{"compound": "Cd5TeS4", "space_group": "R3m", "method": "r2SCAN+rVV10", "shear elastic modulus [GPa]": 15, "Young's modulus E [GPa]": 42}